{"compound": "non-crystalline SiO2 with 4.1 surface OH groups per square nanometer", "system": "reaction O-H* + Ru(EtCp)2 → O-Ru(EtCp)* + EtCpH (Ru(EtCp)2 = bis(ethylcyclopentadienyl)ruthenium) at a full inhibitor layer of hexamethyldisilazane (bound by SiMe3(NHSiMe3) + H* → SiC3H9* + SiC3H11N; 2.8 per nm²), less one molecule per cell,, 1.45 nm² supercell", "method": "r2SCAN+rVV10", "remark": "one patch of a glass that a learned potential made; the slab has a lower form", "reacting H-C distance at the transition state [Å]": 1.37, "reacting Ru-O distance at the transition state [Å]": 2.21, "reacting O-H distance at the transition state [Å]": 1.25, "reacting Ru-C distance at the transition state (shortest of 5) [Å]": 2.16, "reacting Ru-C distance at the transition state (longest of 5) [Å]": 2.92}